{"formula": "orthorhombic TiPt2", "sg": "Immm", "xc": "LDA", "remark": "doubtful: it includes the strain energy of another functional's geometry", "E_form [eV atom⁻¹]": -0.91}
{"formula": "tetragonal Cd4ZnS4Te", "sg": "I-4m2", "xc": "PBEsol", "E_form [eV atom⁻¹]": -0.59}